(0001) AgPd₂Sc₄ surface (R3̄m, No. 166), 22.2 Å film by HSE06 => work function 2.77 eV